Calculated properties

Calculations on a tetragonal PbTiO3(001) thin film (space group P4mm) with platinum (001) top and bottom electrodes shorted together (17 cation planes thick, ending in TiO2, fcc Pt strained to fit the film, abrupt single-domain model, with Zr in place of all the outermost cations at its top interface, polarized away from the top interface, planes counted from the interface that the polarization points away from) with r²SCAN+rVV10 (remark: not checked against measurements) yield a layer-averaged cation Bader charge (cation layer 13) of 2.29 e, a layer-averaged cation Bader charge (cation layer 14) of 1.43 e, a layer-averaged cation Bader charge (cation layer 15) of 2.28 e, a layer-averaged cation Bader charge (cation layer 16) of 1.43 e and a layer-averaged cation Bader charge (cation layer 17) of 2.12 e. Calculations on a tetragonal BaTiO3(001) thin film (space group P4mm) with platinum (001) top and bottom electrodes shorted together (17 cation planes thick, ending in BaO, at -1% biaxial strain, fcc Pt strained to fit the film, abrupt single-domain model, planes counted from the interface that the polarization points away from) with r²SCAN+rVV10 (remark: not checked against measurements) yield a layer-averaged cation Bader charge (cation layer 13) of 1.56 e, a layer-averaged cation Bader charge (cation layer 14) of 2.28 e, a layer-averaged cation Bader charge (cation layer 15) of 1.56 e, a layer-averaged cation Bader charge (cation layer 16) of 2.26 e and a layer-averaged cation Bader charge (cation layer 17) of 1.54 e. Calculations on a shorted capacitor of tetragonal (P4mm) BaTiO3 (001) between VO2-ended SrVO3(001) electrodes (17 cation planes thick, ending in BaO, cubic perovskite SrVO3 strained to fit the film, abrupt single-domain model, planes counted from the interface that the polarization points away from) with r²SCAN+rVV10 (remark: not checked against measurements) yield a layer-averaged cation Bader charge (cation layer 13) of 1.56 e, a layer-averaged cation Bader charge (cation layer 14) of 2.30 e, a layer-averaged cation Bader charge (cation layer 15) of 1.56 e, a layer-averaged cation Bader charge (cation layer 16) of 2.28 e and a layer-averaged cation Bader charge (cation layer 17) of 1.56 e. With r²SCAN+rVV10, we obtain for tetragonal-phase (P4mm) BaTiO3(001) with RuO2-terminated SrRuO3(001) top and bottom contacts shorted together (17 cation planes thick, ending in BaO, cubic perovskite SrRuO3 strained to fit the film, abrupt single-domain model, with Ca in place of all the outermost cations at its top interface, polarized away from the top interface, planes counted from the interface that the polarization points away from) (remark: not checked against measurements) a layer-averaged cation Bader charge (cation layer 13) of 1.56 e, a layer-averaged cation Bader charge (cation layer 14) of 2.30 e, a layer-averaged cation Bader charge (cation layer 15) of 1.56 e, a layer-averaged cation Bader charge (cation layer 16) of 2.29 e and a layer-averaged cation Bader charge (cation layer 17) of 1.56 e. Calculations on a shorted capacitor of tetragonal (P4mm) KNbO3 (001) between Pd(001) electrodes (16 cation planes thick, ending in NbO2 below and KO above, fcc Pd strained to fit the film, abrupt single-domain model, polarized toward the top interface, planes counted from the interface that the polarization points away from) with r²SCAN+rVV10 (remark: not checked against measurements) yield a layer-averaged cation Bader charge (cation layer 13) of 2.84 e, a layer-averaged cation Bader charge (cation layer 14) of 0.83 e, a layer-averaged cation Bader charge (cation layer 15) of 2.81 e and a layer-averaged cation Bader charge (cation layer 16) of 0.80 e. Calculations on a (001)-oriented ferroelectric PbTiO3 film (P4mm) sandwiched between short-circuited ruthenium-terminated RuAl(001) electrodes (abrupt interfaces, CsCl-type RuAl strained to match a single-domain, TiO2-terminated film of 17 cation planes, numbered from the film face carrying negative bound charge) with r²SCAN+rVV10 (remark: not checked against measurements; the electrode is strained by up to 8.0%) yield a layer-averaged cation Bader charge (cation layer 13) of 2.30 e, a layer-averaged cation Bader charge (cation layer 14) of 1.43 e, a layer-averaged cation Bader charge (cation layer 15) of 2.29 e, a layer-averaged cation Bader charge (cation layer 16) of 1.43 e and a layer-averaged cation Bader charge (cation layer 17) of 1.97 e. Calculations on a tetragonal PbTiO3(001) thin film (space group P4mm) with vanadium (001) top and bottom electrodes shorted together (17 cation planes thick, ending in TiO2, bcc V strained to fit the film, abrupt single-domain model, planes counted from the interface that the polarization points away from) with r²SCAN+rVV10 (remark: not checked against measurements; the electrode is strained by up to 7.9%) yield a layer-averaged cation Bader charge (cation layer 13) of 2.28 e, a layer-averaged cation Bader charge (cation layer 14) of 1.42 e, a layer-averaged cation Bader charge (cation layer 15) of 2.26 e, a layer-averaged cation Bader charge (cation layer 16) of 1.43 e and a layer-averaged cation Bader charge (cation layer 17) of 1.75 e. Calculations on a shorted capacitor of tetragonal (P4mm) BaTiO3 (001) between Ir-ended IrAl(001) electrodes (17 cation planes thick, ending in TiO2, CsCl-type IrAl strained to fit the film, abrupt single-domain model, planes counted from the interface that the polarization points away from) with r²SCAN+rVV10 (remark: not checked against measurements; the electrode is strained by up to 6.2%) yield a layer-averaged cation Bader charge (cation layer 13) of 2.29 e, a layer-averaged cation Bader charge (cation layer 14) of 1.56 e, a layer-averaged cation Bader charge (cation layer 15) of 2.28 e, a layer-averaged cation Bader charge (cation layer 16) of 1.56 e and a layer-averaged cation Bader charge (cation layer 17) of 2.08 e. With r²SCAN+rVV10, we obtain for a tetragonal BaTiO3(001) thin film (space group P4mm) with chromium (001) top and bottom electrodes shorted together (16 cation planes thick, ending in TiO2 below and BaO above, bcc Cr strained to fit the film, single domain, polarized away from the top interface, planes counted from the interface that the polarization points away from) (remark: not checked against measurements; an interface reacted) a layer-averaged cation Bader charge (cation layer 13) of 1.56 e, a layer-averaged cation Bader charge (cation layer 14) of 2.27 e, a layer-averaged cation Bader charge (cation layer 15) of 1.57 e and a layer-averaged cation Bader charge (cation layer 16) of 1.85 e. Calculations on tetragonal-phase (P4mm) KNbO3(001) with VO2-terminated SrVO3(001) top and bottom contacts shorted together (17 cation planes thick, ending in KO, cubic perovskite SrVO3 strained to fit the film, abrupt single-domain model, planes counted from the interface that the polarization points away from) with r²SCAN+rVV10 (remark: not checked against measurements) yield a layer-averaged cation Bader charge (cation layer 13) of 0.83 e, a layer-averaged cation Bader charge (cation layer 14) of 2.85 e, a layer-averaged cation Bader charge (cation layer 15) of 0.83 e, a layer-averaged cation Bader charge (cation layer 16) of 2.83 e and a layer-averaged cation Bader charge (cation layer 17) of 0.83 e. With r²SCAN+rVV10, we obtain for a short-circuited TiC(001)/BaTiO3(001)/TiC(001) heterostructure with BaTiO3 in the tetragonal P4mm phase (16 cation planes thick, ending in TiO2 below and BaO above, rock-salt TiC strained to fit the film, abrupt single-domain model, polarized away from the top interface, planes counted from the interface that the polarization points away from) (remark: not checked against measurements; the electrode is strained by up to 8.2%) a layer-averaged cation Bader charge (cation layer 13) of 1.56 e, a layer-averaged cation Bader charge (cation layer 14) of 2.28 e, a layer-averaged cation Bader charge (cation layer 15) of 1.56 e and a layer-averaged cation Bader charge (cation layer 16) of 2.12 e.